Sc2GeSe in R-3m, neutral B interstitial, 28-atom cell, from the pure elements by HSE06 (remark: doubtful: it includes the strain energy of another functional's geometry) => ΔEf 1.1 eV
Ca3Cu2O5 in Immm, No. 71, neutral copper monovacancy, 50-atom cell, from the pure elements by r2SCAN => ΔEf 1.2 eV
LaAuSTe in Pbcm, neutral Te interstitial, 32-atom cell, from the pure elements by vdW-DF-cx (remark: doubtful: it includes the strain energy of another functional's geometry) => ΔEf 1.8 eV
TaNb2WP4 in Pmm2, No. 25, neutral niobium on the tungsten site, 32-atom cell, from the pure elements by PET-MAD-S 1.6 (machine-learned potential) => ΔEf -1.4 eV
Ti2NiZn5 in I4/mmm, No. 139, neutral nickel on the titanium site, 32-atom cell, from the pure elements by PBEsol => ΔEf 0.5 eV
IrPdCuGa in F-43m, neutral Cu-on-Ga antisite, 32-atom cell, from the pure elements by PBEsol => ΔEf 1.8 eV
Rh3Cu in P-6m2, neutral Rh vacancy (next to 3 Cu and 9 Rh), 36-atom cell, Cu-rich by PET-OMat-S (machine-learned potential) => ΔEf 1.6 eV
RbGaSbH in P3m1, No. 156, neutral gallium on the antimony site, 36-atom cell, from the pure elements by PBEsol => ΔEf 1.5 eV
Na2AcBiSe4 in P2/m, neutral Na-on-Bi antisite, 32-atom cell, from the pure elements by r2SCAN+D3(BJ)-ATM => ΔEf 1.0 eV
HgZnS2 in Pm, No. 6, neutral native sulfur interstitial, 24-atom cell, from the pure elements by HSE06 (remark: doubtful: it includes the strain energy of another functional's geometry) => ΔEf 2.1 eV
La2CoGe2 in C2/m, No. 12, neutral lanthanum monovacancy (11-fold site), 30-atom cell, from the pure elements by PBEsol => ΔEf 4.3 eV
Sc3Ni8Sn in Cm, No. 8, neutral nickel monovacancy (site 1 of 4), 36-atom cell, from the pure elements by PBEsol => ΔEf 1.5 eV